Mg3Rh4W in I4/mmm by DFT-r2SCAN → modulus of rigidity 86.7 GPa, Young's modulus of elasticity 221 GPa, transverse contraction ratio 0.27, ρ 9.43 g/cc, bulk modulus 163 GPa, universal anisotropy index (5G_V/GR + KV/KR − 6) 0.10
Sr2MnCrO6 in Fm-3m by DFT-HSE06 → maximum magnitude of the atomic-sphere moment μ(Mn) 2.53 μ_B, maximum magnitude of the atomic-sphere moment μ(Cr) 1.68 μ_B